DFT results

We ran r2SCAN + transition-state theory on an O vacancy in amorphous InGaZnO4 of low density (4.75 g/cm³) (mean over sites) (remark: a learned potential made the glass; not checked against measurements) and found that its log10 of the vacancy jump rate in Hz at 100 °C, lowest-barrier jump, charge state +2 is 3.8, its log10 of the vacancy jump rate in Hz at 250 °C, lowest-barrier jump, charge state +2 is 6.5 and its log10 of the vacancy jump rate in Hz at 400 °C, lowest-barrier jump, charge state +2 is 7.9.